compound; system; functional; remark; result
amorphous Al2O3 with 7.2 OH per nm²; "reaction MoCl5 → MoCl4* + Cl* at a full inhibitor layer of hexanethiol (bound by HexSH + OH* → C6H13S* + H2O; 4.5 per nm²), less one molecule per cell,, 1.11 nm² cell"; r2SCAN+rVV10; "not checked against measurements; in the adsorbed product the ligand only bridges to the surface; one patch of a glass that a learned potential made; the slab has a lower form"; reaction energy from the separated reactants to the adsorbed products -0.32 eV
the reaction Ni(tmeda)Cl2* + SiI3* → Ni(tmeda)Cl* + SiClI3* on Ni/Si-terminated NiSi(111); tmeda: tetramethylethylenediamine; RPBE//rev-vdW-DF2; this method puts whole depositions too far uphill; reaction energy for separately adsorbed reactants and products -0.35 eV
C2H5_ads → CH3CH_ads + H_ads on aluminum-terminated Al3Ta(110); -; optB88-vdW//rev-vdW-DF2; not checked against measurements; reaction energy for separately adsorbed reactants and products 0.58 eV
bare Cu(111) surface; "reaction Ru(tmm)(CO)3 → Ru(tmm)(CO)2* + CO* (Ru(tmm)(CO)3 = tricarbonyl(trimethylenemethane)ruthenium) at a full inhibitor layer of 1-octanethiol (bound by OctSH → C8H17S* + ½ H2; 6.1 per nm²), less one molecule per cell,, 1.48 nm² cell"; rev-vdW-DF2//r2SCAN+rVV10; "not checked against measurements; the inhibitors move aside, over an unknown barrier"; reaction energy from the separated reactants to the adsorbed products 2.71 eV
decomposition of surface-bound C2H4 to surface-bound CH2CH and hydrogen adatom on Rh(211); -; optB88-vdW//rev-vdW-DF2; not checked against measurements; reaction energy for separately adsorbed reactants and products 0.01 eV
HN(CH3)2_ads → CH3NHCH2_ads + H_ads on silicon-terminated CoSi2(111); -; optB88-vdW//rev-vdW-DF2; not checked against measurements; reaction energy for separately adsorbed reactants and products 0.50 eV
otherwise clean Si(001)-2×1 at ε∥ = +1.5%; reaction Cl* + H* → HCl(g) (recombinative desorption) at the two atoms of one dimer (Si-Cl and Si-H), 2.44 nm² cell; rev-vdW-DF2//r2SCAN+rVV10; not checked against measurements; "ΔE to the non-interacting products (reaction energy) 2.68 eV; E_rxn, adsorbed final state, no desorption 2.58 eV; product desorption energy 0.10 eV"
the reaction SiHI3* → SiHI2* + I* on Co/Si-terminated CoSi(100); -; r2SCAN+rVV10//rev-vdW-DF2; "not checked against measurements; an adsorbate has partly split; the slab's lower magnetic state isn't used"; reaction energy for separately adsorbed reactants and products -0.70 eV
otherwise H-saturated Ge(110); "reaction GeH3* → GeH* + H2(g) (elimination from an adsorbed fragment; the group's H leaves with one of its own H atoms) at two bonded surface atoms (Ge-GeH3 and Ge-H), 1.36 nm² cell"; rev-vdW-DF2//r2SCAN+rVV10; "not checked against measurements; the surface rearranged as it relaxed"; "ΔE to the non-interacting products (reaction energy) 1.20 eV; E_rxn, adsorbed final state, no desorption 1.17 eV; product desorption energy 0.03 eV"
amorphous Si3N4 with 4.3 NH2 and 4.3 NH per nm²; "reaction N-H* + MoCl5 → N-MoCl4* + HCl at a full inhibitor layer of CF3C2H4SH (bound by CF3C2H4SH + NH2* → C3H4SF3* + NH3; 3.4 per nm²), 1.16 nm² cell"; HSE06-D3(BJ)//r2SCAN+rVV10; "not checked against measurements; its edge-sharing tetrahedra may be unusually reactive; one patch of a glass that a learned potential made; the separated products may be too high; the slab has a lower form"; E(separated products) − E(separated reactants) 0.04 eV
surface reaction SiCl3OCH(CH2N(CH3)2)(CH3)(ads) → dmap(ads) + SiCl3(ads) on NiSi2(111) (Si termination); dmap: 1-dimethylamino-2-propoxide; optB88-vdW//rev-vdW-DF2; not checked against measurements; reaction energy for separately adsorbed reactants and products -0.71 eV
m-ZrO2(-111) surface hydroxylated with 4.5 bridge-bonded OH per nm²; "reaction O-H* + O-Zr(C5H5)(NMe2)2* → (O)2Zr(C5H5)(NMe2)* + HNMe2 (later ligand exchange; following O-H* + ZrCp(NMe2)3 → O-Zr(C5H5)(NMe2)2* + HNMe2; the grafted Zr is bonded to two O of the surface), 1.33 nm² cell"; r2SCAN+rVV10; "not checked against measurements; may be largely strain"; "ΔE to the non-interacting products (reaction energy) 0.66 eV; E_rxn, adsorbed final state, no desorption 0.16 eV; product desorption energy 0.51 eV"
bare Mo(110) surface; "reaction C5H7N2* + H2 → IMe + H* at a full inhibitor layer of 1,3-dimethylimidazol-2-ylidene (bound by IMe → C5H7N2* + ½ H2; 2.6 per nm²), 1.54 nm² cell"; RPBE//r2SCAN+rVV10; r2SCAN+rVV10 missed its lab check on layers' densities and losses; "reaction energy from the separated reactants to the adsorbed products -0.67 eV; E(separated products) − E(separated reactants) -0.21 eV; reaction energy including product desorption, relative to the separated reactants, with the surface annealed -0.47 eV; by-product desorption energy 0.46 eV"
amorphous MoO3 with 4.1 OH per nm² (a model of molybdenum's native oxide); "reaction [C2H5O]* + Hf(NMe2)4 → NMe2* + [C2H5O]Hf(NMe2)3 (Hf(NMe2)4 = tetrakis(dimethylamido)hafnium) at a full inhibitor layer of ethanol (bound by EtOH + OH* → C2H5O* + H2O; 3.4 per nm²), less one molecule per cell,, 1.46 nm² cell"; rev-vdW-DF2//r2SCAN+rVV10; "not checked against measurements; one patch of a glass that a learned potential made"; "reaction energy from the separated reactants to the adsorbed products -1.67 eV; E(separated products) − E(separated reactants) -0.77 eV"
H/GaN(000-1), with the reaction site excluded from the H coverage; reaction CH3* + H* → CH4(g) (recombinative desorption) at two neighbouring top atoms (N-CH3 and N-H), H on three top atoms in four, 1.05 nm² cell; RPBE//r2SCAN+rVV10; not checked against measurements; ΔE to the non-interacting products (reaction energy) 3.16 eV
decomposition of surface-bound CCHCH(O)CHC to surface-bound CCHCHCHC and oxygen adatom on Ir(111); -; rev-vdW-DF2; not checked against measurements; reaction energy for separately adsorbed reactants and products -0.71 eV